Calculated properties

GaIr2KSi (space group I4mm) by GGA-PBE => E_f -0.35 eV per atom